Simulation summary

| Formula | Symmetry | System | Theory | Remark | Mean density of states in a window of roughly ±0.4 eV centred on E_F [states/eV per atom] |
|---|---|---|---|---|---|
| hexagonal niobium tungsten sulfide NbWS4 | P-6m2 | O(i) (q = 0) defect, 24-site supercell | GFN1-xTB (tight binding) | - | 0.454 |
| CuInSe2 | R3m | - | PBE+D3(BJ) | - | 0.144 |
| CuPt-ordered In0.5Ga0.5Sb | R3m | Sn(Sb) defect (next to 3 Ga and 1 In), sublattice concentration 1/14 | LDA | doubtful | 0.155 |
| tetragonal vanadium tantalum carbide VTaC2 | P4/mmm | v(V) (q = 0) defect, 32-site supercell | PBE | - | 0.449 |